Simulation summary

| crystal | case | method | remark | defect level (+2/0) above E$_V$ of 4H-SiC [eV] |
|---|---|---|---|---|
| near-interfacial Si-site C in the SiO$_2$/4H-SiC(1$\bar{1}$00) system | 1.1 Å into the 4H-SiC from interface 1, at a site bonded to 3 C + 1 O | HISS | one site in one model; includes a wider rearrangement of the stack; its rebonding leaves an atom further out short of a bond; the same calculation in HSE06 missed its lab check | 0.27 |